DFT results

r2SCAN run on WC (tungsten carbide) in P-6m2, WC-type structure, in shear on (11-22) along [11-2-3], other stresses relaxed finished: bond distance r_W–C (bond with the largest elongation, shear strain 0%) = 2.199 Å, bond distance r_W–C (bond with the largest elongation, shear strain 1.4%) = 2.201 Å, bond distance r_W–C (bond with the largest elongation, shear strain 3.5%) = 2.205 Å, bond distance r_W–C (bond with the largest elongation, shear strain 7%) = 2.215 Å, bond distance r_W–C (bond with the largest elongation, shear strain 10.5%) = 2.230 Å, bond distance r_W–C (bond with the largest elongation, shear strain 14%) = 2.251 Å